Calculated properties

With r²SCAN with HSE06 band edges, we obtain for the F vacancy in Cs<sub>2</sub>BeF<sub>4</sub> (P2<sub>1</sub>/c, monoclinic) (site 4e at 0.03 0.66 0.42) an unpaired electron number in the q = +1 state of 0.00, an unpaired electron number in the q = 0 state of 1 and an unpaired electron number in the q = -1 state of 0.00. Calculations on a complex of a S atom occupying an O lattice site and a Sn atom occupying a Zn lattice site in ZnO with HSE06 yield a pairing energy (> 0 is attractive) for S<sub>O</sub>[0] + Sn<sub>Zn</sub>[+2] -> (S<sub>O</sub>–Sn<sub>Zn</sub>)[+2] of 0.06 eV and a pairing energy (> 0 is attractive) for S<sub>O</sub>[0] + Sn<sub>Zn</sub>[+1] + e⁻ -> (S<sub>O</sub>–Sn<sub>Zn</sub>)[0] of -0.13 eV. With r²SCAN with HSE06 band edges, we obtain for a N atom occupying an O lattice site in Al<sub>2</sub>Mo<sub>3</sub>O<sub>12</sub> (Pbcn, orthorhombic) (site 8d at 0.02 0.18 0.42, in the growth that favours it most) a defect formation enthalpy with the Fermi energy at midgap of 3.69 eV. With r2SCAN, we obtain for the (11-20) surface of Lu3AlO6 (R-3) (ending in half a plane of O over O and 2 Lu and, on the other side, ending in half a plane of O over Lu) an average surface formation energy of 1.63 J/m², an occupied surface-state level above the bulk VBM of 0.99 eV, an E<sub>CBM</sub> − E<sub>SS</sub> (lowest unoccupied surface state) of 2.08 eV and a mean direction-averaged surface stress (tensile positive) of 1.1 N/m. Calculations on the (0001) surface of CuAu3Te2 (R-3m) (ending in half a plane of Cu over Te, from the bulk band edges) with r²SCAN+rVV10 yield an electron affinity χ of 4.0 eV. Calculations on TbPdGa<sub>2</sub> (110) (Cmcm, orthorhombic) (top layer 2 Ga, then Pd) with r2SCAN yield a work function Φ of 4.5 eV. Calculations on an As atom occupying a Si lattice site in 8H-SiC (site 2b at 1/3 2/3 0.38, in the growth that favours it most) with r²SCAN with HSE06 band edges (remark: further charges may be stable) yield a defect formation enthalpy with the Fermi energy at midgap of 1.40 eV. With r²SCAN+U, we obtain for a (010)-oriented surface of BiMnO(PO<sub>4</sub>) (P2<sub>1</sub>/c, monoclinic) (top layer O, then O) an outward relaxation of surface O atoms relative to the slab center of -0.45 Å. Calculations on the (102) surface of Ba2SrO3 (Fddd) (ending in half a plane of Ba2O2 over BaSrO2, from the bulk band edges) with r2SCAN yield an ionisation energy of 3.3 eV. With r2SCAN, we obtain for Hf migration by the interstitial mechanism in Cu2O (Pn-3m) (cuprite, charge +2) (remark: At the lowest form or the saddle a carrier is only weakly bound, and spreads over much of the supercell; The lowest form's or the saddle's largest moves, in the smaller cell and then in HSE06, add up to over 0.8 Å, so HSE06's value is less sure; At the highest saddle the closed shell isn't the lowest electronic state) an energy barrier for three-dimensional migration of 0.61 eV. With r2SCAN, we obtain for a randomly mixed alloy of Zn<sub>0.938</sub>Pt<sub>0.062</sub>O (P6<sub>3</sub>mc, hexagonal) (remark: The cell didn't keep the structure that is given, since its atoms moved up to 1.2 Å from their sites, so its values are those of a distorted form) a mixing energy of 20.5 meV/atom, an interaction parameter Ω of 0.699 eV per shared site, a calculated density of 6.26 g/cm3 and a volume expansion relative to Vegard's rule of -0.1 %. With r²SCAN with HSE06 band edges, we obtain for an As atom occupying a Se lattice site in BiCoSe (P2<sub>1</sub>3, cubic) (in the growth that favours it most) a charge-state 0 formation energy (E<sub>F</sub> at the VB maximum) of 0.87 eV and a charge-state -1 formation energy (E<sub>F</sub> at the VB maximum) of 0.88 eV. With r2SCAN, we obtain for SrHf<sub>4</sub>(AsO<sub>4</sub>)<sub>6</sub> (0001) (R-3, rhombohedral) (top layer Hf, then 3 O, from the bulk band edges) an electron affinity χ of 2.8 eV. Calculations on the neutral Sr vacancy in Sr<sub>2</sub>PdO<sub>3</sub> (Immm, orthorhombic) (Sr-rich) with r2SCAN yield a formation energy before relaxation of 8.30 eV. With r²SCAN+U, we obtain for marinite Li<sub>2</sub>Mn(SO<sub>4</sub>)<sub>2</sub> (011) (top layer O, then Li, O, S and O) an occupied surface-state level above the bulk VBM of 0.64 eV, an E<sub>CBM</sub> − E<sub>SS</sub> (lowest unoccupied surface state) of 0.12 eV and a mean in-plane tensile surface stress of 0.5 N/m. With r2SCAN, we obtain for a single Ag ↔ Zn site swap in TiAg<sub>3</sub>Zn<sub>12</sub> (P4/mmm, tetragonal) (charge: 0) a swap energy ΔE<sub>swap</sub> for two nearby atoms of -0.13 eV. Calculations on an Al atom occupying a Si lattice site in Zn<sub>2</sub>GeSiP<sub>4</sub> (I-4, tetragonal) (in the growth that favours it most) with r²SCAN with HSE06 band edges yield a charge-state 0 formation energy (E<sub>F</sub> at the VB maximum) of 0.99 eV and a charge-state -1 formation energy (E<sub>F</sub> at the VB maximum) of 1.03 eV. With r²SCAN+rVV10 with HSE06 band edges, we obtain for As at an interstitial site in 2H-WSe<sub>2</sub> (in the growth that favours it most) (remark: further charges may be stable) a charge-state +3 formation energy (E<sub>F</sub> at the VB maximum) of 3.97 eV, a charge-state +2 formation energy (E<sub>F</sub> at the VB maximum) of 3.85 eV, a charge-state +1 formation energy (E<sub>F</sub> at the VB maximum) of 4.18 eV, a charge-state 0 formation energy (E<sub>F</sub> at the VB maximum) of 4.34 eV and a charge-state -1 formation energy (E<sub>F</sub> at the VB maximum) of 4.68 eV. With r²SCAN with HSE06 band edges, we obtain for the Ga vacancy in CuPt-type In<sub>0.5</sub>Ga<sub>0.5</sub>P an unpaired electron number in the q = +1 state of 0.00, an unpaired electron number in the q = 0 state of 1, an unpaired electron number in the q = -1 state of 0.00 and an unpaired electron number in the q = -3 state of 0.00. Calculations on the (100) surface of GeSe2 (Fdd2) (ending in half a plane of Ge over Se) with r²SCAN+rVV10 yield an outward relaxation of surface Ge atoms relative to the slab center of -1.20 Å. Calculations on scheelite-type NaReO<sub>4</sub> (001) (top layer 2 O, then NaRe) with r2SCAN yield an E<sub>surf</sub> of 0.2 J/m². Calculations on H vacancy in LiMg4Os2H13 (P63/mmc) (site 2b at 0 0 0.25, in equilibrium with the phases into which the crystal would decompose) with r²SCAN with HSE06 band edges (remark: further charges may be stable) yield a defect formation enthalpy with the Fermi energy at midgap of -0.05 eV. With r²SCAN with HSE06 band edges, we obtain for N vacancy in Zn2GeSiN4 (I-4) an emission bandwidth at 300 K for hole capture by a center of charge 0 of 0.52 eV. Calculations on AlTaO<sub>4</sub> (010) (C2/m, monoclinic) (top layer AlTaO<sub>4</sub>, then AlTaO<sub>4</sub>) with r2SCAN yield an outward relaxation of surface Al atoms relative to the slab center of -0.13 Å and an outward relaxation of surface Ta atoms relative to the slab center of -0.06 Å.